DFT results

| formula | case | functional | remark | result |
|---|---|---|---|---|
| adsorbate-free W (110) facet | surface W atom (bonded to 10 W, and to 2 C and Ru of the adsorbate; level with the adsorbate-free surface's top heavy atom) beside intact adsorbed (2,4-dimethylpentadienyl)(ethylcyclopentadienyl)ruthenium, coverage 0.88 × 10¹⁴ cm⁻² | PBEsol ΔSCF on r²SCAN+rVV10 geometries | its lab check passed, but had no case like this; partly dissociated, with a bond stretched by over 18% | W 4f7/2 binding energy (referenced to the Fermi level, calibrated to one measured line) 31.29 eV; binding energy offset of the tungsten 4f7/2 photoemission peak from the substrate's own peak -0.10 eV |
| a-SiO2 between two W(110) contacts (1.8 extra O/nm²) | W atom (bonded to 1 O at 2.05 Å and 10 W at 2.70 to 3.21 Å; bonded to the added O; 4.4 Å into the electrode from the electrode's other outer plane) at interstitial O (3.6 Å into the electrode from the electrode's outer plane) in a stack | r²SCAN ΔSCF | atoms' shifts narrowly missed their lab check; one small model of the interface; the stack has a lower, rebuilt form | W 4f7/2 BE (vs. EF, calibrated to one measured line) 31.34 eV; W 4f binding energy shift with respect to the average peak position within the electrode without the defect 0.23 eV |
| a-Al2O3 between two W(110) contacts (6.2 extra O/nm²) | W atom (bonded to 1 O at 2.06 Å and 10 W at 2.69 to 3.25 Å; bonded to the added O; 4.4 Å into the electrode from the electrode's other outer plane) at interstitial O (3.3 Å into the electrode from the electrode's outer plane) in a stack | LAK ΔSCF on r²SCAN geometries | atoms' shifts narrowly missed their lab check; one small model of the interface; the stack has a lower, rebuilt form | W 4f7/2 BE (vs. EF, calibrated to one measured line) 31.40 eV; W 4f binding energy shift with respect to the average peak position within the electrode without the defect 0.21 eV |